Simulation summary

CuPtO2 (Pmna), temperature: 300; Boltzmann equation in r2SCAN+rVV10; average frequency-normalised phonon linewidth at 300 K (Boltzmann transport, r2SCAN): 0.58 %; ratio of coherence conductivity κ_c to total lattice thermal conductivity κ_L at 300 K (BTE with the r2SCAN functional): 0.25 %
trigonal AgScSe2 (P3m1, No. 156), temperature: 300; Boltzmann equation in r2SCAN; average frequency-normalised phonon linewidth at 300 K (Boltzmann transport, r2SCAN): 27.50 %